{"formula": "ordered Mg2In0.5Ga2.5", "sg": "#123", "xc": "r²SCAN", "mean atoms-in-molecules (AIM) basin volume for Mg [Å³]": 6.8, "mean atoms-in-molecules (AIM) basin volume for In [Å³]": 22.4, "mean atoms-in-molecules (AIM) basin volume for Ga [Å³]": 28.6}